DFT results

We ran LAK on r2SCAN geometries on a Ga atom (bonded to 4 O; 3.57 Å from the defect) at an O vacancy (charge 0; the missing O was bonded to 1 In, 1 Ga and 1 Zn; nearest metals Ga at 1.5 Å, In at 1.8 Å, Zn at 2.5 Å, Ga at 3.3 Å and Ga at 3.5 Å) in amorphous In-Ga-Zn oxide (In:Ga:Zn = 1:4:1) (remark: such values missed their lab check; a learned potential made the glass) and found that its ⁷¹Ga quadrupolar coupling constant C_Q is 26.9 MHz.
We ran r2SCAN meta-GGA on a Ga atom (bonded to 5 O; 3.72 Å from the defect) at an O vacancy holding two H (charge 0; as two H on metals; the missing O was bonded to 3 Ga; nearest metals Ga at 1.9 Å, Ga at 1.9 Å, Ga at 2.1 Å, Ga at 3.1 Å and Ga at 3.6 Å) in a-InGaO (In:Ga = 1:5) (remark: such values missed their lab check; a learned potential made the glass; the sign means little, as η is near 1) and found that its ⁷¹Ga quadrupolar coupling constant C_Q is 9.4 MHz and its electric field gradient asymmetry parameter is 0.90.
When a Ga atom (bonded to 5 O; 3.51 Å from the defect) at an O vacancy holding one H (charge -1; as H on metal; the missing O was bonded to 3 Ga; nearest metals Ga at 1.6 Å, Ga at 1.7 Å, Ga at 2.1 Å, Ga at 3.2 Å and Ga at 3.6 Å) in a-GaZnO (Ga:Zn = 5:1) is calculated with r2SCAN meta-GGA (remark: such values missed their lab check; a learned potential made the glass; metals trap two of the electrons), the ⁷¹Ga quadrupolar coupling constant C_Q is 21.9 MHz and the electric field gradient asymmetry parameter is 0.71.
When a Ga atom (bonded to 4 O at 1.82 to 1.90 Å) in amorphous Ga2O3 (defect-free, quenched sample 5) is calculated with LAK on r2SCAN geometries (remark: such values missed their lab check; a learned potential made the glass), the ⁷¹Ga quadrupolar coupling constant C_Q is 10.9 MHz.
We ran r2SCAN meta-GGA on a Ga atom (bonded to 4 O; 3.82 Å from the defect) at interstitial H (charge -1; as a hydroxyl; nearest metals Ga at 2.4 Å, Zn at 2.5 Å, Zn at 2.6 Å, Zn at 2.6 Å and Ga at 2.7 Å) in a-GaZnO (Ga:Zn = 2:1) (remark: such values missed their lab check; a learned potential made the glass; metals trap two of the electrons; includes a lasting rearrangement of the glass) and found that its ⁷¹Ga quadrupolar coupling constant C_Q is -18.1 MHz and its electric field gradient asymmetry parameter is 0.34.